Simulation summary

crystal & symmetry & theory & bulk modulus [GPa] \\
\hline
cubic Sb$_{2}$Si$_{3}$S$_{6}$ & I-43m & r2SCAN+rVV10 & 33 \\
Y2NiRuHg2Zn6 & R3m & r2SCAN meta-GGA & 106 \\
tetragonal SnMnAg$_{2}$Te$_{4}$ & I-42m & r2SCAN+rVV10 & 44 \\
CrSbO4 & Pna21 & r2SCAN+U & 213 \\
hexagonal MoP$_{2}$S$_{2}$ & P6$_{3}$/mmc & r2SCAN+rVV10 & 47 \\
rhombohedral SnYON & R3m & r2SCAN+rVV10 & 49 \\
monoclinic Cr$_{2}$SeSI$_{2}$ & P2$_{1}$/m & r2SCAN+rVV10 & 29 \\
Cr2ZnN & P63/mmc & GGA-PBEsol & 147 \\